Simulation summary

We ran SevenNet-0+D3(BJ) (machine-learned potential) on Sn_Bi (site 1 of 2) in Bi2 In1 Sb3 Te9 in P3m1 (1 in 6) and found that its substitutional energy is -0.1 eV. We ran MACE-MPA-0 (machine-learned potential) on Sc substituting for Mo in TiMoS2Te2 in P-6m2 (1 in 4) (remark: doubtful: it includes the strain energy of another functional's geometry) and found that its substitutional energy is -1.5 eV. We ran SOGGA on Ni_Pd in In4 Pd1 Sr1 in P21/m (1 in 4) (remark: doubtful: it includes the strain energy of another functional's geometry) and found that its substitutional energy is 0.8 eV. We ran PBEsol on Se_Cl in Cl1 Na1 in Immm (under +0.75% of biaxial strain in the (110) plane, 1 in 16) and found that its substitutional energy is 3.6 eV. When Ru substituting for Co (site 1 of 2) in Co2NiCuAl4 in Pmm2 (1 in 8) is calculated with r2SCAN, the substitutional energy is -0.6 eV. We ran PBEsol on Hg_Ag in Ag1 Pt1 Sr4 in P4/mmm (1 in 4) and found that its substitutional energy is -0.5 eV. When S_I (site 1 of 2) in I6 K1 Pb2 Rb1 in R3 (1 in 18) is calculated with PBEsol, the substitutional energy is 1.9 eV. When Si substituting for Te in skippenite (Bi2Se2Te) in R-3m (1 in 7) is calculated with HSE06+D3(BJ) (remark: doubtful: it includes the strain energy of another functional's geometry), the substitutional energy is 3.2 eV. We ran HSE06+D3(BJ) on As_S (site 3 of 3) in S3 Se3 Sn4 Te2 in Pm (1 in 6) and found that its substitutional energy is 1.3 eV. When Gd_La in Ir1 La1 Sr1 in P3m1 (1 in 9) is calculated with PBEsol, the substitutional energy is 0.1 eV. We ran r2SCAN on substitutional vanadium on the W site (next to 8 W) in Ta4 W5 in I4/mmm (1 in 15) and found that its substitutional energy is 0.2 eV. When Sb_W (site 4 of 4) in S1 Se3 W2 in P3m1 (1 in 12) is calculated with r2SCAN (remark: doubtful: it includes the strain energy of another functional's geometry), the substitutional energy is 4.8 eV. We ran r²SCAN+SOC on La substituting for Y in Y2FePt3Si4 in C222 (1 in 6) (remark: doubtful: it includes the strain energy of another functional's geometry) and found that its substitutional energy is 0.2 eV. When Cd_Ag (site 1 of 3) in Ag6 Cu1 in I4/mmm (1 in 30) is calculated with MACE-MPA-0 (machine-learned potential), the substitutional energy is -0.2 eV. We ran r2SCAN on Pt substituting for Ir in BaIr2Ga9 in P6/mmm (1 in 4) and found that its substitutional energy is 0.3 eV. We ran MACE-MPA-0 (machine-learned potential) on Cd substituting for Zn (site 1 of 3) in YbZn11 in I41/amd (1 in 22) and found that its substitutional energy is 0.1 eV. When Sc substituting for Ti in TiFe4In in F-43m (1 in 4) is calculated with MACE-MPA-0 (machine-learned potential), the substitutional energy is -0.2 eV. We ran r2SCAN on Ir substituting for Zn (site 1 of 3) in alpha-Zn3P2 in P42/nmc (1 in 24) and found that its substitutional energy is 1.3 eV. We ran HSE06 on Ag_Pd (next to 8 Pd and 4 Ta) in Pd7 Ta1 in C2/m (1 in 28) (remark: doubtful) and found that its substitutional energy is 1.3 eV. When Al_Ti in Mg1 O8 Ta2 Ti1 in C2 (1 in 4) is calculated with PBEsol, the substitutional energy is 2.9 eV. We ran r2SCAN on Se substituting for C in CV2 in P-3m1 (1 in 9) and found that its substitutional energy is 3.8 eV. When V substituting for Nb in NbS in P-3m1 (1 in 18) is calculated with SevenNet-l3i5 (machine-learned potential), the substitutional energy is 0.1 eV. We ran LDA on Mn substituting for Ru (next to 3 Al, 1 Co, 7 Cu and 3 Ru) in Ru2CoCu4Al in R3m (1 in 8) (remark: doubtful: it includes the strain energy of another functional's geometry) and found that its substitutional energy is 0.2 eV. When Br_S in P1 S1 Zr1 in C2/m (1 in 10) is calculated with PBEsol, the substitutional energy is 0.3 eV.